- chalcopyrite SnMgAs2: HSEsol magnetic moment per atom 0.00 μB/atom
- huntite-type YGa3B4O12: DFT-r2SCAN magnetic moment per atom 0.00 μB/atom
- orthorhombic Cu4ScY2Ge4 [Immm, No. 71]: DFT-r2SCAN magnetic moment per atom 0.00 μB/atom
- tetragonal Zn2HgMgS4 [I-42m, No. 121]: DFT-r2SCAN magnetic moment per atom 0.00 μB/atom
- Pt5ZnAl2 [Cmmm]: DFT-r2SCAN magnetic moment per atom 0.00 μB/atom
- Ag16Zn8MoSi7O32 [P1]: DFT-r2SCAN magnetic moment per atom 0.00 μB/atom
- tetragonal PdMn [P4/mmm, No. 123]: OFR2 magnetic moment per atom 0.00 μB/atom
- triclinic Fe15Ge8O36 [P-1, No. 2]: r2SCAN+U magnetic moment per atom 0.00 μB/atom
- monoclinic Cu2Ba2O3 [C2/m, No. 12]: DFT-r2SCAN magnetic moment per atom 0.00 μB/atom
- hexagonal Ir3Ru4 [P6_3/m, No. 176]: DFT-r2SCAN magnetic moment per atom 0.00 μB/atom
- monoclinic TlBa3N [C2/m, No. 12]: DFT-r2SCAN magnetic moment per atom 0.00 μB/atom
- orthorhombic La3B2N4 [Immm, No. 71]: r2SCAN+rVV10 magnetic moment per atom 0.00 μB/atom
- tetragonal Ti7Cr8GaF48 [I4/mmm, No. 139]: r2SCAN+U (remark: the magnetic order is undecided) magnetic moment per atom 0.48 μB/atom
- CuPt-ordered Ga0.5Al0.5As: DFT-PBEsol magnetic moment per atom 0.00 μB/atom
- monoclinic Pt3NiSi4 [P2_1/m, No. 11]: DFT (LDA) magnetic moment per atom 0.00 μB/atom
- tetragonal In5Ba3Li2 [P4/mbm, No. 127]: DFT-r2SCAN magnetic moment per atom 0.00 μB/atom
- orthorhombic InNi2Sc6 [Immm, No. 71]: DFT-r2SCAN magnetic moment per atom 0.00 μB/atom
- triclinic Mn23CaF48 [P1, No. 1]: r2SCAN+U magnetic moment per atom 0.07 μB/atom
- monoclinic Zn2Cd2TeSe3 [C2, No. 5]: r2SCAN+rVV10 magnetic moment per atom 0.00 μB/atom
- tetragonal SnGaNi [I4/mmm, No. 139]: DFT-r2SCAN magnetic moment per atom 0.00 μB/atom
- rhombohedral Sc2CaTe4 [R-3m, No. 166]: DFT-r2SCAN magnetic moment per atom 0.00 μB/atom
- Hf2PtCu [P21/m]: DFT-r2SCAN magnetic moment per atom 0.00 μB/atom
- monoclinic YSbSe3 [P2_1/m, No. 11]: r2SCAN+rVV10 magnetic moment per atom 0.00 μB/atom
- orthorhombic CsAsTeO6 [Imma, No. 74]: DFT-HSE06 magnetic moment per atom 0.00 μB/atom